First-principles data

Calculations on gaseous CCl2BrI⁻ (doublet, anion of: bromodichloroiodomethane) with ωB97X-D3(BJ) yield a ∠Cl–C–I of 108 °.